Calculated properties

compound & space group & case & theory & remark & result \\
\hline
InS$_3$SbSe & P1 & - & PBEsol+D3(BJ) & - & theoretical energy gap 1.61 eV \\
RhV & P4/mmm & point defect Hf$_\text{V}$, 1/16 substitution & HSE06 & - & density of states within about 0.4 eV of the Fermi energy 0.750 states/eV per atom \\
AlMgRh$_2$ & P4/mmm & neutral point defect Mg$_\text{Al}$, supercell of 32 atoms & r2SCAN & - & average displacement of first-nearest-neighbor atoms away from the defect site 0.046 Å; maximum host-atom displacement 0.046 Å \\
AgCu2TiS4 & I-42m & Br substituting for S, 1 in 16 & HISS & - & density of states within about 0.4 eV of the Fermi energy 0.482 states/eV per atom \\
(100)-oriented Nb$_2$Ta$_2$Ti surface & C2/m & 6.7 Å slab & SG4 & - & theoretical energy gap 0.00 eV \\
ordered Hf$_{0.5}$Zr$_{0.5}$Ag & Cmm2 & - & MS-PBEl & - & V/N 19.5 Å³/atom \\
Cr2MnZnF8 & C2/m & (100) surface, 10.2 Å film & PBEsol & not the ground state & largest local magnetic moment (spin contribution) 4.293 μ_B \\
(001)-oriented GaLa$_2$Te surface & Cmcm & 17.4 Å slab & r2SCAN+SOC & - & density of states within about 0.2 eV of the Fermi energy 0.693 states/eV per atom \\
NiAs-type TiSe & P63/mmc & (11-20) surface, 5.0 Å film & r2SCAN & - & mean distance to the closest neighbouring atom 2.493 Å; vertical distance between the film's topmost and bottommost nuclei 3.807 Å; smallest interatomic separation 2.441 Å \\
(100)-oriented Ag$_2$BaInMg surface & I-4m2 & 4.5 Å slab & GAM & doubtful: it includes the strain energy of another functional's geometry & surface energy γ 0.61 J/m² \\
monoclinic Pt$_3$Si & - & point defect Au$_\text{Si}$, 1/8 substitution & r2SCAN & - & ΔE$_{sub}$ 3.10 eV \\
CoPtF6 & P-31c & neutral Co vacancy, 48-atom cell & r2SCAN+rVV10 & - & net spin magnetisation per cell 17 μ_B; largest local magnetic moment (spin contribution) 2.908 μ_B \\
Ga$_4$Mn & R-3m & point defect Cu$_\text{Mn}$, 1/6 substitution & PBEsol & - & density of states within about 0.4 eV of the Fermi energy 0.448 states/eV per atom; spin polarization near the Fermi level 11.24 %; net spin magnetisation per cell 2.942 μ_B; largest local magnetic moment (spin contribution) 1.250 μ_B \\
BiInTi$_6$ & Amm2 & neutral point defect V$_\text{Ti}$ (site 3 of 4), supercell of 32 atoms & r2SCAN & - & density of states within about 0.4 eV of the Fermi energy 1.173 states/eV per atom \\
PtRh$_2$ & Pnma & neutral point defect V$_\text{Rh}$ (site 1 of 2), supercell of 24 atoms & HSE03 & - & density of states within about 0.4 eV of the Fermi energy 1.140 states/eV per atom \\
(101)-oriented AlBaFGe surface & P4/nmm & 15.5 Å slab & LDA & doubtful: it includes the strain energy of another functional's geometry & surface energy γ 0.86 J/m² \\